At the HSE06 level, SiO2 (Ama2) shows a calculated band gap of 7.56 eV. In the lab, SiO2 (hexagonal, P3121) shows a band gap of 8.9 eV (direct).
According to vdW-DF-C09, CH4N2S (P2_1/c) (under 2 GPa pressure) has a calculated band gap of 4.14 eV.
At the LDA level, TaRe3Se6Te2 (P-6m2) shows a magnetic moment of 0.00 μB/atom.
According to AK13, C9H5N (P-1) (+1.5% biaxial strain in the (001) plane, other dimensions held) (remark: doubtful: a control may not isolate what it is meant to, or may not be quite as described) has an electron effective mass of 4.34 m_e.
According to PET-OMat-S (machine-learned potential), Ti4CoNi3Si4 (Pm) (-4.5% uniaxial strain parallel to [010]) has a volume of 13.0 Å³/atom.
According to HSE06, Y5TiZn6 (Immm) has a density of states within about 0.4 eV of the Fermi level of 0.637 states/eV per atom.
According to rVV10, RnF3 (P21/c) (on the lattice of XeF3) (remark: doubtful) has a hole mass (harmonic mean over directions) of 4.177 m_e.
According to HSE06, WRu8 (I4/mmm) has a lowest optical phonon at the zone centre (negative if imaginary) of 115.5 cm⁻¹.